Simulation summary

alpha-NiS (P63/mmc) was studied in DFT (PBE), where its average DOS within approximately ±0.2 eV of the Fermi level equals 0.627 states/eV per atom.
Within DFT (PBE), cerium gold silicide (CeAu4Si2) (No. 65) (under biaxial strain of +3% in the (100) plane, other dimensions fixed) (remark: doubtful) is found to have an average DOS within approximately ±0.2 eV of the Fermi level of 1.374 states/eV per atom and an E(ε) − E(0) of 25.42 meV per atom.
hafnium niobium nickel silicide (Hf2NbNiSi4) (No. 6) was studied in WC, where its average DOS within approximately ±0.2 eV of the Fermi level equals 0.462 states/eV per atom.
vanadium tungsten carbide (VWC) (No. 31) (ε_[100] = +0.8%, uniaxial) was studied in DFT (PBE), where its average DOS within approximately ±0.2 eV of the Fermi level equals 0.536 states/eV per atom, its E(ε) − E(0) equals 0.784 meV per atom and its applied uniaxial stress (σ > 0 for tension) equals 2.995 GPa.
NbWS2Se2 (No. 187) (ε_biax = +2% in the (0001) plane) was studied in GFN1-xTB (tight binding), where its average DOS within approximately ±0.2 eV of the Fermi level equals 0.799 states/eV per atom, its E(ε) − E(0) equals 5.627 meV per atom and its mean in-plane normal stress in the tension-positive convention equals 2.661 GPa.
Within DFT (PBE), indium lithium selenide (InLiSe) (No. 123) is found to have an average DOS within approximately ±0.2 eV of the Fermi level of 0.364 states/eV per atom, a modulus of rigidity (Hill average) of 11.97 GPa, a polycrystalline Young's modulus (Hill) of 30.82 GPa, an elastic stiffness c11 of 48.20 GPa, an elastic stiffness c12 of 13.49 GPa and an elastic stiffness c13 of -1.07 GPa.
Within MS2, hafnium zirconium nickel phosphide (HfZrNiP) (No. 11) is found to have an average DOS within approximately ±0.2 eV of the Fermi level of 0.696 states/eV per atom.
B2 ScAl (Pm-3m) was studied in DFT (PBE), where its average DOS within approximately ±0.2 eV of the Fermi level equals 0.419 states/eV per atom, its Fermi velocity averaged over the Fermi surface equals 4.527 10⁵ m/s, its modulus of rigidity (Hill average) equals 40.06 GPa, its polycrystalline Young's modulus (Hill) equals 102.2 GPa, its elastic stiffness c11 equals 90.79 GPa and its elastic stiffness c12 equals 68.74 GPa.